B2CoFeNi2 in Fmm2, #42
functional: r2SCAN
density: 8.018 g/cm³
mean distance to the nearest neighbour: 2.116 Å
mean distance from Fe to its 15 nearest neighbours: 2.472 Å
mean distance from Co to its 15 nearest neighbours: 2.469 Å

β-BFe(001), 8.0 Å thick film
functional: PBE
work function: 4.70 eV
measured: BFe (Pnma): work function 3.6 eV

CdMnO2 in Cm, #8
functional: PBE
density of states within about 0.4 eV of the Fermi level: 0.192 states/eV per atom
spin polarisation near the Fermi level: 69.18 %
largest spin moment on one atom: 4.325 μB

CuOsZr2(110) in P4/mmm, #123, 9.2 Å thick film
functional: PBE
mean distance to the nearest neighbour: 2.740 Å
distance between the film's outermost nuclei: 7.104 Å
shortest distance between two atoms: 2.683 Å

orthorhombic PdSi(100), 11.1 Å thick film
functional: WC
work function: 4.80 eV

ordered K0.5Na0.5Ta0.5Nb0.5O3 in Pmmm, #47
functional: LDA
volume: 12.2 Å³ per atom

diopside (CaMgSi2O6) in C2/c
functional: LDA
mean distance from Mg to its 6 nearest neighbours: 2.048 Å

ε-Ti2N in P42/mnm, (001) surface, 4.6 Å film
functional: PBE
density of states within about 0.2 eV of the Fermi level: 1.078 states/eV per atom

MoSi2-type CuHf2, Mn-on-Hf substitution (Mn_Hf), 1 of 18 replaced
functional: PET-OMat-S (machine-learned potential)
substitution energy: 1.12 eV

HfTe2 in P-3m1, sheet, 3 layers
functional: PBE+D3(BJ)
mean distance to the nearest neighbour: 2.872 Å
height between the outermost atoms: 16.79 Å
mean spacing of the layers: 6.595 Å

beta-tin-type InSb(100) in I-4m2, #119, 14.5 Å thick film
functional: PBEsol
work function: 4.33 eV
measured: InSb (zincblende, F-43m): work function 4.8 eV (300 K)

ordered Ga0.5Al0.5As0.5P0.5 in Cm, #8
functional: HSE06
remark: doubtful: it includes the strain energy of another functional's geometry
energy of mixing from GaAlAs2 and GaAlP2 in the Cm structure: 2.320 meV/atom

δ-Ni2Si(100), 9.8 Å thick film
functional: PBEsol
work function: 4.73 eV
measured: Ni2Si (Pnma): work function 4.94 eV

3C-CSi(110) in F-43m, #216, 4.6 Å layer with hydrogen surface passivation
functional: PBE+D3(BJ)
remark: doubtful: it includes the strain energy of another functional's geometry
surface energy relative to the bulk and H2 molecules: 0.172 J/m²

CHgSeSi in R3m, #160
functional: PBE+D3(BJ)
density of states within about 0.2 eV of the Fermi level: 0.345 states/eV per atom
mean Fermi velocity: 3.462 10⁵ m/s

ZrNb3 in Cmmm, (010) surface, 9.6 Å film
functional: PBEsol
mean distance to the nearest neighbour: 2.809 Å
distance between the film's outermost nuclei: 7.527 Å
shortest distance between two atoms: 2.754 Å